Computed values

cubic Cr3Si (Fm-3m) (at the lattice parameters of Co3Si) was studied in PBEsol+DMFT, where its largest lasting moment of a d shell in the paramagnet equals 0.377 μB, its largest instantaneous moment of a d shell equals 1.966 μB and its mass enhancement of the quasiparticles equals 1.391.
trigonal In8P4As3Sb (P3m1) was studied in PET-MAD-S 1.6+D3(BJ) (machine-learned potential), where its volume equals 27.4 Å³/atom.
monoclinic SrPtAs2 (P2/m) was studied in r2SCAN meta-GGA (remark: without LO-TO splitting), where its highest zone-center phonon frequency equals 230 cm-1.
Within PET-OMat-S (machine-learned potential), trigonal Nb2WVC4 (P3m1) is found to have a formation energy of -0.16 eV/atom.
Within PET-OMat-S+D3(BJ) (machine-learned potential), trigonal HgCd5S3Se3 (P3m1) is found to have an elastic constant C44 of 12.49 GPa, a Poisson's ratio (Hill average) of 0.375, a longitudinal speed of sound in a polycrystal of 3.597 km/s, a transverse speed of sound in a polycrystal of 1.611 km/s and an elastic Debye temperature of 180.2 K.
Within r2SCAN meta-GGA, LaNiPdAs2 (F222) is found to have a density of states within about 0.4 eV of the Fermi level of 0.429 states/eV per atom, a highest zone-centre vibration of the computed cell of 227.5 cm⁻¹ and an energy of mixing from LaNi2As2 and LaPd2As2 in the I4/mmm structure of 46.86 meV/atom.
Within HSE03, tetragonal Mg2LaPt2 (I4/mmm) is found to have a calculated band gap of 0.00 eV.
Within MS1, tetragonal Ru2CuNi (P4mm) is found to have a density of states within about 0.2 eV of the Fermi level of 1.084 states/eV per atom and a mean Fermi velocity of 3.479 10⁵ m/s.
Zr2CuHg (P4/mmm) was studied in HSE06 hybrid DFT, where its lowest optical phonon at the zone centre (negative if imaginary) equals 80.75 cm⁻¹.
FeNi2HgN (P4/mmm) was studied in OFR2, where its volume equals 11.5 Å³/atom.
Within PBEsol0, orthorhombic MgCd2Se2Te (Cmc21) is found to have a calculated smallest direct gap of 2.006 eV.
Within HSE06 hybrid DFT, CaAgAs (P63mc) is found to have a calculated band gap of 0.51 eV.
SnGe2C (R3m) was studied in SevenNet-l3i5 (machine-learned potential), where its volume equals 19.4 Å³/atom.
Within PET-MAD-S 1.6 (machine-learned potential), trigonal TiNb3C2P2 (P3m1) is found to have a lowest optical phonon at the zone centre (negative if imaginary) of 118.1 cm⁻¹.
Within r2SCAN meta-GGA, monoclinic LaTe2 (C2/m) is found to have a shortest distance from Te to its first shell of neighbours of 2.862 Å and a longest distance from Te to its first shell of neighbours of 3.351 Å.
orthorhombic Nb5Mo (Cmmm) (-3.6% uniaxial deformation along [010], cell otherwise fixed) was studied in HSE06 hybrid DFT (remark: doubtful: differences from other cells or methods may come from unequal k-meshes, smearings or other settings), where its density of states within about 0.2 eV of the Fermi level equals 0.886 states/eV per atom, its energy relative to the unstrained cell equals 18.40 meV/atom and its uniaxial stress, positive in tension equals -9.942 GPa.